With r²SCAN, we obtain for trigonal TiMoAl₁₀ in P312, no. 149 (remark: doubtful) an electronic density of states near the Fermi level (within about 0.4 eV) of 0.449 states/eV per atom. Calculations on monoclinic Au₂Cu₅ in C2/m, no. 12 with GGA-PBE (remark: doubtful: it includes the strain energy of another functional's geometry) yield a formation enthalpy of 0.04 eV/atom. With vdW-DF-cx, we obtain for C substituting for N (next to 2 In and 4 Sc) in ScInN2 in C2/m (1 in 16) (remark: doubtful: the moment doesn't fit the electron count, so bands are partly filled on this k-mesh) a total magnetization of the cell of 0.612 μ_B and a maximum local spin moment of 0.243 μ_B. Calculations on the (110) surface of BN in F-43m (19.1 Å film) with RPBE yield an ionization energy of 6.58 eV. With AM05, we obtain for a Pb_Ga center in rhombohedral GaAlO₃ in R3̄, no. 148 (on 1 of 8 sublattice sites) (remark: doubtful: it includes the strain energy of another functional's geometry) a ΔE_sub of 4.67 eV. With HSE06@PBE, we obtain for the (100) face of alpha-cristobalite SiO₂ in P4₁2₁2, no. 92 (7.6 Å slab) an ionization energy of 9.39 eV. Measurements on SiO2 (amorphous) find an ionisation energy of 9.4 eV. Calculations on a Si_Ga center in a sheet of GaTeCl (on 1 of 12 sublattice sites) with LDA yield a ΔE_sub of 1.66 eV. Calculations on the (100) face of monoclinic In₂Al₅ in C2/m, no. 12 (13.4 Å slab) with PET-OMat-S (machine-learned potential) yield an E_surf of 0.72 J m-2. With vdW-DF-cx, we obtain for Sn3S2 in P21/m (remark: doubtful: the k-mesh, or the interpolation on it, may be too coarse) an electronic density of states near the Fermi level (within about 0.2 eV) of 0.196 states/eV per atom. With HSE06@PBE, we obtain for trigonal WSeTe in P3̄m1, no. 164 a computed VBM–CBM gap of 1.07 eV. Calculations on the (112̄0) face of trigonal CdZn₂S₂Se in P3m1, no. 156 (3.9 Å slab) with HSE06@PBE yield a computed E_g (direct) of 3.452 eV. With r2SCAN+D3(BJ), we obtain for the (110) face of zinc-blende CdO (10.7 Å slab) an ionization energy of 5.94 eV.